crystal  symmetry  case  functional  remark  a_iso(²⁷Al) [MHz]  b(²⁷Al) = (A∥ − A_iso)/2 [MHz]
α-Al2O3  No. 167  La_Al-Cl_O, charge 0, spin 1/2, about C1 symmetry, nucleus: Al with 6 O at 1.85 to 2.11 Å, 2.95 Å from the atom with the most spin  r2SCAN on HSE06 geometries  this charge is never the stable one; the isotropic part lacks core polarization  500  14.4
AlN  -  Zn_Al-Ti_Al, charge +1, spin 1/2, about Cs symmetry, nucleus: Al with 4 N at 1.87 to 1.90 Å, 1.9 Å from the atom with the most spin, mean of 2 alike  hybrid DFT (HSE06)  the isotropic part lacks core polarization  -23.7  0.93